Computed values

Calculations on PbZrSr2O6 in #87 with r²SCAN (remark: doubtful) yield a mh* (harmonic average over directions) of 1.388 m0. Calculations on SnVO2 in #166 with GGA-PBEsol yield a cell parameter a of 3.034 Å, a unit-cell parameter c of 20.04 Å, a calculated density of 6.285 g/cm³ and an average nearest-neighbour interatomic distance of 2.098 Å. With BEEF-vdW, we obtain for Ti2TaSe6 in #12 (-3.6% equibiaxial strain in (001)) a volume of 23.8 Å³ per atom. With DFT-LDA, we obtain for rhombohedral graphite (C) in R-3m (+1% uniaxial strain along [11-20]) an E_strain of 2.150 meV atom⁻¹ and a σ (uniaxial, tension positive) of 10.60 GPa. With vdW-DF2, we obtain for In2CuCoNi2 in #156 (cell parameters taken from Ni2AgCuIn2) a net magnetic moment μ of 0.14 μB/atom. Calculations on B2 AlPd (uniaxially strained by -1% along [111]) with HISS yield a volume of 14.1 Å³ per atom. Calculations on Al4As3Sb in #160 (under uniaxial strain of +2% in the [0001] direction, other dimensions fixed) with r²SCAN yield a conduction-band effective mass of 0.33 m0. Calculations on W5Al in #12 with r2SCAN+D3(BJ)+SOC yield a N(E) within ~0.2 eV of EF of 0.546 states/eV per atom.